First-principles data

- BiSc(BO3)2 (R-3, rhombohedral), antisite Bi on the Sc sublattice, Δμ at the growth limit of lowest defect ΔH_f: r2SCAN with HSE06 band edges (remark: further charges may be stable) formation energy with Fermi level at valence band top (charge 0) 0.47 eV